| formula | symmetry | case | theory | remark | result |
|---|---|---|---|---|---|
| OH-terminated α-cristobalite SiO2(101) with 4.9 OH nm⁻² as single silanols | - | reaction O-SnMe3* + H2O → O-SnMe2(OH)* + CH4 (co-reactant's ligand exchange; following O-H* + SnMe4 → O-SnMe3* + CH4; the grafted Sn is bonded to one O of the surface), 1.63 nm² cell | r2SCAN+rVV10 | not checked against measurements | E_ads before reaction (negative = bound) -0.79 eV; E_rxn (non-interacting reactants to non-interacting products) -0.93 eV; pre-desorption reaction energy E_rxn (vs. separated reactants) -1.04 eV; desorption energy of the gaseous byproduct 0.11 eV |
| HfZrO4 | Pc | W on Hf's site next to a vacancy of O, polar orthorhombic phase, Hf and Zr in alternate (001) planes, charge +3, spin 1/2, on the O site with 2 Hf and 2 Zr at a mean 2.19 Å, about C1 symmetry, nucleus: O with 1 W at 1.96 Å, 1 Hf at 2.07 Å and 1 Zr at 2.23 Å, 1.96 Å from the atom with the most spin | DD-PBE0 on HSE06 geometries | - | isotropic part of the ¹⁷O hyperfine tensor 1.95 MHz; anisotropic ¹⁷O hyperfine coupling constant b (A∥ = a + 2b) -5.28 MHz; ¹⁷O quadrupolar coupling constant C_Q -1.97 MHz; Voronoi spin population of the atom 0.038 electrons |
| a CuInP2S6-type monolayer of AgBiP2Se6 in its polar form | - | the polar form is taken with its dipole pointing up, in an applied vertical field D/ε0, positive upward, atoms held fixed, steps are vacuum above minus below, without the applied field's own drop | DFT (LDA) | not checked against measurements | potential step at an applied field of -2 V/nm -918.6 mV; potential step at an applied field of -1 V/nm -359.2 mV; potential step at an applied field of -0.4 V/nm -23.5 mV; potential step at an applied field of 0 V/nm 200.2 mV; potential step at an applied field of 0.4 V/nm 423.9 mV; potential step at an applied field of 1 V/nm 759.5 mV |
| aqueous cleavage of the Ge-Ge bond of GeH3-GeH3 (a cluster model of germanium) by HF with H3O⁺ | - | 3 further explicit waters, etchant at 1 mol/L, its parts already together, direct path with no adduct | PBE0-D3(BJ)/SMD//B3LYP-D4 | this method missed its lab check | relative Gibbs energy of the pre-reactive complex (25 °C, separated reactants as zero) 28.1 kJ/mol; Gibbs energy ΔG of the post-reactive complex relative to the reactants at infinite separation (25 °C) 32.3 kJ/mol |
| Ga-Zn-O in the amorphous phase (Ga:Zn at. ratio 1:1) | - | H atom (neighbours Ga at 1.61 Å (which has 3 O), Zn at 1.82 Å (3 O); nearest O at 2.80 and 2.80 Å) at an O vacancy holding two H (charge 0; as two H on metals; the missing O was bonded to 1 Ga and 2 Zn; nearest metals Ga at 1.8 Å, Zn at 2.0 Å, Zn at 2.1 Å, Zn at 2.8 Å and Zn at 3.7 Å) | LAK on r2SCAN geometries | such values missed their lab check, which had only other elements; a learned potential made the glass | quadrupolar coupling C_Q(²H) 0.083 MHz; EFG asymmetry parameter η 0.20 |
| Ta2N | P-3m1 | freestanding 1.47-nm-thick (0001)-oriented thin film, 9 atomic layers, both faces Ta-terminated and cut 1.26 Å above the next N layer, 300 K, current along [1-100] | DFT-r2SCAN | not checked against measurements | ballistic conductance per unit width for a Fermi level shift of -0.2 eV 8.31 G₀/nm; ballistic conductance per unit width for a Fermi level shift of -0.1 eV 8.23 G₀/nm; ballistic conductance per unit width for a Fermi level shift of +0.1 eV 9.65 G₀/nm; ballistic conductance per unit width for a Fermi level shift of +0.2 eV 12.0 G₀/nm |
| Al2SbAs | P-4m2 | Na_{Al} defect, an ordered alloy | DD-RSH-CAM | a further charge may be stable | maximum stable charge state 0.00 e; lower limit of the stable charge states -2 e |
| tetragonal (P42/nmc) ZrO2 with N on 3.12% of the anion sites and Cl on 3.12% of the anion sites | - | stress-free, Zr32O60N2Cl2 cell | DFT-HSE06 | the same calculation in r2SCAN+rVV10 missed its lab check; the tetragonal cell is distorted, and is tetragonal only on average; linear only in small fields; functionals disagree widely | average low-frequency dielectric constant at constant strain 42.0; lowest principal static dielectric constant at constant strain 20.7; ε_2^S (static, ε_1^S ≤ ε_2^S ≤ ε_3^S, principal values) 40.4; largest principal static relative permittivity ε^S 64.9 |
| atomic B on the Al/Ru-terminated RuAl(110) surface | - | 1.3 B atoms/nm², most stable site | rev-vdW-DF2 | - | lowest of the three vibrational frequencies of B (host atoms fixed) 265 1/cm; ν_mid(B) (middle of 3 modes, fixed host) 563 1/cm; highest of the three vibrational frequencies of B (host atoms fixed) 577 1/cm |
| Mg3CdTe4 | P-43m | Sb_{Mg} defect, an ordered alloy | DD-RSH-CAM | spin-orbit coupling matters here, and is left out | (2+/+) thermodynamic transition level above the valence band edge 0.60 eV; (2+/+) thermodynamic transition level below the conduction band edge 2.75 eV; (+/0) thermodynamic transition level above the valence band edge 2.02 eV; (+/0) thermodynamic transition level below the conduction band edge 1.34 eV; (0/−) thermodynamic transition level above the valence band edge 2.51 eV; (0/−) thermodynamic transition level below the conduction band edge 0.84 eV |
| argutite (GeO2) | - | Ru_{Ge} defect, charge 0, spin 1, about D2h symmetry, nucleus: Ge with 6 O at 1.88 to 1.91 Å, 3.44 Å from the atom with the most spin, mean of 4 alike | DD-PBE0 on HSE06 geometries | the isotropic part lacks core polarization | ⁷³Ge isotropic HF parameter a 1.01 MHz; b(⁷³Ge) (hyperfine tensor with A∥ = a + 2b) -0.04 MHz |
| β-Si3N4(0001) with 6.0 NH2 and 6.0 NH per nm² | - | C atom (in C5H13O2Si; bonded to 3 H and O; 2.1 Å above the adsorbate-free surface's top heavy atom) of the adsorbed product of the step N-H* + Si(nPr)(OMe)3 → N-Si(nPr)(OMe)2* + MeOH, coverage 0.67 per nm² | PBEsol ΔSCF on r2SCAN+rVV10 geometries | not checked against measurements; the product may have lower forms | core-level C 1s binding-energy shift (relative to C bonded to 3 H and O in gaseous Si(nPr)(OMe)3, a mean over 3 such atoms) -1.58 eV |
| surface reaction CH3CH(CH3)OH_ads → CH3CH(CH3)O_ads + H_ads on Ru(0001) with 9.8 × 10¹⁴ cm⁻² of preadsorbed O | - | 1.02 nm² cell | harmonic transition-state theory on r2SCAN+rVV10//rev-vdW-DF2 | the same calculation in rev-vdW-DF2 missed its lab check on clean surfaces' barriers; may be too fast, as any rise to the separated fragments isn't counted | lg(k_fwd/s⁻¹) at 200 °C -0.9; lg(k_fwd/s⁻¹) at 300 °C 1.5; lg(k_fwd/s⁻¹) at 400 °C 3.2 |
| BH3 adsorbate on Ir(211) precovered with acetylacetonate (acac) at an areal density of 1.6 nm⁻² | - | 1.82 nm² cell, acac: acetylacetonate | optB88-vdW//rev-vdW-DF2 | the same calculation in rev-vdW-DF2 missed its lab check on clean surfaces; a bond is so stretched that an adsorbate may be little more than its pieces; an adsorbed state may be short-lived; the layer has a lower arrangement that the search missed; the search may have missed a lower arrangement of the layer | adsorption energy (negative values indicate binding) -1.90 eV |
| rutile TiO2 | P4_2/mnm | V_{O} defect, charge 0, spin 1, about C1 symmetry, nucleus: O with 3 Ti at 1.88 to 1.98 Å, 8.35 Å from the atom with the most spin | DD-PBE0 on HSE06 geometries | - | isotropic part of the ¹⁷O hyperfine tensor 3.06 MHz; anisotropic ¹⁷O hyperfine coupling constant b (A∥ = a + 2b) -1.53 MHz; Voronoi spin population of the atom 0.016 electrons |
| amorphous InGaZnO4 generated with a cooling rate of 3 K/ps | - | O atom (neighbours Zn at 1.85 Å (which has 3 O), In at 2.10 Å (4 O), Ga at 2.14 Å (5 O), In at 2.19 Å (6 O); 2.54 Å from the defect) at an O vacancy with one H 2.8 Å away (charge 0; as H on metal; the missing O was bonded to 1 Ga and 3 Zn; the metals nearest to the vacant site are Zn at 1.9 Å, In at 2.2 Å, Zn at 2.6 Å, Zn at 2.7 Å and Zn at 3.1 Å) | LAK on r2SCAN geometries | not checked against measurements; a learned potential made the glass; it may ionize in a larger cell; this form is never the stable one in HSE06 | ¹⁷O isotropic hyperfine coupling constant -49.6 MHz; ¹⁷O hyperfine coupling A_xx (smallest-magnitude principal value) -41.0 MHz; principal ¹⁷O hyperfine coupling constant of intermediate magnitude -41.4 MHz; ¹⁷O hyperfine tensor eigenvalue of greatest magnitude -66.3 MHz |
| TiN(111), with a full layer of NH in the places of the next N | - | Ti atom (in Cl2Ti; bonded to 2 Cl, and to 3 N of the surface) of the adsorbed product of the step N-TiCl3* + H → N-TiCl2* + HCl (earlier: TiCl4 binds at N-H and loses Cl as HCl), coverage 1.08 per nm² | RPBE ΔSCF on r2SCAN+rVV10 geometries | its lab check passed, but had no case like this; an idealized termination; the product may have lower forms; less sure for a transition metal in a compound | Ti 2p3/2 binding energy shift relative to the substrate peak 0.56 eV |
| pristine (0001) face of the α polymorph of Al2O3 | - | ordered monolayer of the carboxylic acid C7HF5O2 (R-COOH → RCOO* + H*, R = pentafluorophenyl, H* on a surface anion), 2.56 molecules per nm², 1 per cell | rev-vdW-DF2 | this kind of calculation missed its lab check; such tilts were far too large | chain tilt angle from the surface normal 48 deg |
| beta-SiC | - | B_{C}–P_{Si}, 3C polytype, charge +1, spin 1/2, about Cs symmetry, nucleus: Si with 3 C at 1.87 to 1.90 Å and 1 B at 2.01 Å, 2.01 Å from the atom with the most spin, mean of 2 alike | r2SCAN on HSE06 geometries | probably depends on the cell's size | Voronoi spin population of the atom 0.054 electrons |
| outward diffusion of S at the stepped Rh(211) surface | - | 1.4 S atoms/nm², from its most stable site up to 2.15 Å deep to that on the surface | rev-vdW-DF2 | not checked against measurements; a host atom moved far off its site; rough, as the saddle is mainly a motion of other atoms; the saddle leads to a state with a displaced host atom | zero-point energy (ZPE) contribution to the activation barrier -0.02 eV; pre-exponential factor at 300 °C 7.2e+12 s⁻¹ |
| adsorbed CF2C(O)CHC(CF)O → adsorbed CC(O)CHC(CF2)O + adsorbed F on η2-CuAl(001) with Al/Cu termination, lattice axes labelled so that b < c < a | - | - | r2SCAN+rVV10//rev-vdW-DF2 | the same calculation in rev-vdW-DF2 missed its lab check | energy barrier for the surface reaction from the adsorbed initial state 0.40 eV |
| interstitial hydrogen near the SiO2-on-Si0.75Ge0.25(110) interface, Si0.75Ge0.25 strained to Si | - | 1.3 Å into the amorphous SiO2 from interface 1, bonded to 1 O at charge +1, bonded to 1 Si at charge -1 | DFT-HSE06 | one site in one model; a metastable level; its rebonding leaves an atom further out short of a bond; this method missed its lab check | vertical charge transition level above the Si0.75Ge0.25 VBM (charge 0 → -1) 0.68 eV; relaxation energy after the vertical transition from charge 0 to -1 0.42 eV; mass-weighted distortion ΔQ (0/-1) 4.2 amu^½ Å |
| aqueous complexation of the [Ru(C2H4NO2)2(H2O)2]⁺ cation by the C2H4NO2⁻ anion to produce [Ru(C2H4NO2)3] + 2 H2O | - | ligand, in any protonation state: glycinate | r2SCAN-D4/SMD//B3LYP-D4 with 12 explicit outer waters | the same calculation in ωB97M-V/SMD missed its lab check; the method's mean absolute error on like measurements is 2.9 log units | log10 of the complex formation constant at 25 °C 8.0 |
| lone W adatom on stepped Cu(111) at the B step (triangular microfacet) | - | - | DFT-PBEsol | the same calculation in r2SCAN+rVV10 missed its lab check on metal adatoms; the adatom is metastable, as it's lower once it enters or rearranges the surface; functionals disagree on its spin | E_ads(step foot) relative to the gas-phase atom (negative = exothermic) -4.983 eV |
| monoclinic (P21/c) Hf0.5Zr0.5O2 with Mg on 3.12% of the cation sites and compensating vacancies on 1.56% of the O sites | - | clamped to the polar phase's (001) plane at +3% biaxial strain, in its own lowest orientation, one quasi-random Zr16Hf15MgO63 cell | DFT (LDA) | not checked against measurements | film energy relative to the polar orthorhombic phase (Pca2_1) film -109.1 meV per formula unit |
| GaP | F-43m | O_P substitutional defect at a 30° Shockley partial with P core, Burgers vector 1/6⟨112⟩, line along ⟨110⟩, glide plane (111), core structure: glide set, with its core atoms paired along the line, one defect per 15.4 Å of line | HSE06 on r2SCAN geometries | the same calculation in r2SCAN missed its lab check in Si; includes the potential of a charged line, which depends on the cell | E_b to the dislocation (E_b > 0 attractive), E_F − E_VBM = 0.36 eV 0.51 eV; E_b to the dislocation (E_b > 0 attractive), E_F − E_VBM = 1.34 eV 2.40 eV |
| P4mm PbZr0.5Ti0.5O3(001) slab between two LaO-terminated LaNiO3(001) electrodes held at the same potential | - | 17 cation planes thick, ending in (Zr,Ti)O2, ordered alloy, cubic perovskite LaNiO3 strained to fit the film, abrupt single-domain model | r2SCAN+rVV10 | this method missed its lab check; the electrode is strained by up to 5.1%; sensitive to spin; carriers spilled into the film in r2SCAN+rVV10, so barriers and fields reflect a pinned band edge, not the interface; includes any change in the interface's bonding | Φ_n(P away from electrode) − Φ_n(P toward electrode) 1.93 eV; effective screening length 0.130 Å |
| fragmentation Ta(CH3)Cl2(a) → TaCl2(a) + CH3(a) on (10-11)-oriented ε-TaN with nitrogen termination | - | - | RPBE//rev-vdW-DF2 | this method puts whole depositions too far uphill | reaction energy at infinite separation of the adsorbed species -0.29 eV |
| otherwise clean Si0.5Ge0.5(001)-(2×1) coherently strained to Si (−2.0% strain) | - | reaction GeCl3* → GeCl2* + Cl* (decomposition of an adsorbed fragment; the group's Cl moves to a surface Si atom that is two bonds from its site, and its Ge atom bonds to a surface Ge atom that is two bonds from its site) at the two atoms of one dimer (Si-GeCl3 and Si-Cl), 2.36 nm² cell | r2SCAN+rVV10 | one random arrangement of the alloy; the reference surface relaxed to a lower form; the surface rearranged as it relaxed | TS distance between the Cl and Si atoms that become bonded 2.11 Å; d(Ge–Ge) at the TS (bond formed) 3.89 Å; transition-state interatomic distance of the Ge–Cl bond broken in the reaction 3.77 Å; lower bound on the imaginary vibrational wavenumber of the transition state 75 1/cm |
| Ga2O3 in the amorphous state | - | O atom (bonded to 3 Ga; 3.43 Å from the defect) at an O vacancy (charge +2; the missing O was bonded to 3 Ga; nearest metals Ga at 1.7 Å, Ga at 2.0 Å, Ga at 2.8 Å, Ga at 3.3 Å and Ga at 3.3 Å) | DFT-r2SCAN | such values missed their lab check; a learned potential made the glass; includes a lasting rearrangement of the glass | ¹⁷O C_Q 5.57 MHz; EFG asymmetry parameter η 0.29 |
| bare monoclinic WO3(001) | - | etch step CH2F2(g) → CH2F (on 1 O) + F (on 1 W) (CH2F2 breaking its C-F bond), 1.08 nm² cell | r2SCAN+rVV10 | - | Bader charge of the reacting W atom at the transition state 3.21 e; Bader charge of the reacting O atom at the transition state -0.88 e; Bader charge of the reacting C atom at the transition state 0.95 e; Bader charge of the reacting F atom at the transition state -0.69 e |
| cubic Y2O3 | Ia-3 | Hf_{Y}–Zr_{Y}, charge +1, spin 1/2, on the Y site with 6 O at a mean 2.28 Å and the Y site with 6 O at a mean 2.28 Å, about C1 symmetry, nucleus: Y with 6 O at 2.23 to 2.44 Å, 3.82 Å from the atom with the most spin | PBEsol on HSE06 geometries | - | Voronoi spin population of the atom 0.124 electrons |